First-principles data

HfMo7 (C2/m); r2SCAN, from the Fermi surface; average plasma frequency: 6.18 eV
AgPd (R-3m); DFT-r2SCAN; compression modulus: 140 GPa
Hg5CdZn2S8 (P-42m); DFT-r2SCAN; magnetization M: 0.00 μB per atom
Al7MgAg8O16 (R-3m); DFT-r2SCAN; ΔH_f: -2.09 eV atom⁻¹